Computed values

thortveitite (Sc2Si2O7) (#12), (1 1 0) slab, 15.4-Å-thick slab / LDA / calculated E_gap 3.86 eV